At the GGA-PBE level, the (11-20) surface plane of CrP (chromium phosphide) (P63/mmc) (7.6 Å film) (remark: doubtful) shows a work function of 4.50 eV.